Simulation summary

crystal, case, method, calculated bandgap energy [eV]
GeTe (germanium monotelluride), two-dimensional (2D) nanosheet, HSE06@PBE, 0.86